(1 1 0) TiRu2Ni3Al4 surface (space group P4mm, no. 99), 4.2 Å film; HSE12s (remark: doubtful: it includes the strain energy of another functional's geometry); γ_surf: 2.16 J/m2
VAlO3 (space group P21/m), (100) surface, 4.9 Å film; vdW-DF2 (remark: not the ground state; doubtful: it includes the strain energy of another functional's geometry); γ_surf: 1.42 J/m2
ScTi7In2C4P2 (space group Cm, no. 8), close pair; r2SCAN+SOC; DOS near E_F (about ±0.4 eV): 0.477 states/eV per atom
Fe2Pd8Ag, (100) film, about 13 Å thick (on the ordered crystal's own axes), with Mn for the outermost Fe; PBEsol; net magnetic moment μ: 0.84 μB/atom